Simulation summary

Calculations on MoNaCl6 (space group R-3) with DFT-PBEsol yield a C13 of 8.77 GPa, a C33 of 22.96 GPa, a C44 of 7.73 GPa, a maximum spin magnetic moment on a single atom of 0.730 μ_B, a VRH Poisson's ratio of 0.301 and a speed of sound (longitudinal, polycrystalline) of 2.736 km s⁻¹.